According to PBEsol, InGaAl2N4 (Cm) has a minimum distance from Ga to its nearest neighbors of 1.923 Å and a longest center-to-vertex distance in the Ga coordination polyhedron of 1.998 Å.

According to PBE, Pb2SSe (R-3m) has a V/N of 28.5 Å³ per atom.

At the PBEsol level, BST50 (BaSrTi$_2$O$_6$) (Cm) shows a minimum distance from Sr to its nearest neighbors of 2.667 Å and a longest center-to-vertex distance in the Sr coordination polyhedron of 2.896 Å.

According to PET-MAD-S 1.6 (machine-learned potential), SnSiC$_2$ (P3m1) has a V/N of 13.2 Å³ per atom.